DFT results

Crystal; Symmetry; Case; Method; Result
ordered WS1.25Se0.75; Pm; ordered, space group Pm, 55% unlike pairs; GFN1-xTB (tight binding); energy relative to the Pm order with 35% unlike pairs -3.162 meV/atom
TaW4Ru3; Cmmm; in the unit cell of TaW4Mo3; r²SCAN; "mean distance to the nearest neighbour 2.734 Å; mean distance from the Ru site to its 8 nearest neighbours 2.748 Å"